Compound & Symmetry & Case & Functional & Result \\
\hline
LaTiTaO₆ & C2 & - & r²SCAN & electronic permittivity 4.59; ionic permittivity 21.0; refractive index 2.14; birefringence 0.237; reflectance below the gap 0.132; electronic polarisability 15.4 Å³ per formula unit \\
langasite-type La₃Ga₅HfO₁₄ & - & temperature: 300 K & r²SCAN & frequency below which heat is carried (50%) 57 cm-1; frequency below which heat is carried (90%) 269 cm-1 \\